Within PBEsol+U, AgCu2VSe4 in P-42m is found to have a volume of 23 Å³/atom.
MnPt₃ in Pm-3m (fixed MnFe₃ cell) was studied in DFT (PBEsol) (remark: without LO-TO splitting), where its highest zone-center phonon equals 434 cm-1.
InGeSb in P6₃mc was studied in DFT (PBEsol), where its volume equals 26 Å³/atom.
Within HSE06 hybrid DFT, PbRuTeO6 in P312 (+2% biaxial strain in the (0001) plane) is found to have a strain normal to the (0001) plane of -2.098 %.